Computed values

Compound; Space group; Case; Method; Calculated Eg [eV]; experimental value
Nb2Cu3Ga; #194; -; r2SCAN; 0.0; -
yttrium aluminum garnet (Y3Al5O12); -; start: r²SCAN; GW (G0W0@r²SCAN); 7.4; optical gap = 6.2 eV (garnet, approximate, ultraviolet absorption)
LiCa8Mn15Sb16; #8; -; r²SCAN+rVV10; 0.0; -
pyrargyrite Ag3SbS3; R3c; -; r²SCAN+rVV10; 0.9; optical gap = 1.93 eV (pyrargyrite, single crystal, 300 K, synthetic crystal, absorption edge)
Cu3VTe3Se; #160; -; HSE06; 1.2; -
C6O2F4; P21/c; -; HSE06; 2.7; -
wulfenite (lead molybdenum oxide); #88; -; HSE06; 3.7; -
barium copper tin selenide; #40; -; HSE06; 1.6; band gap = 1.72 eV (orthorhombic)